Computed values

Crystal & System & Functional & Remark & avg. NN bond length at the Na atom [Å] & Deviation of the sodium position from the ideal site [Å] & Mean undoped-host bond length at the substitution site [Å] \\
\hline
ZnTe (F-43m) with Na on 3.12% of the Zn sites (5.6×10²⁰ cm⁻³) & periodic array of neutral dopants, at the undoped r2SCAN+rVV10 lattice, site symmetry -43m & r2SCAN meta-GGA & not checked against measurements & 2.840 & 0.00 & 2.633 \\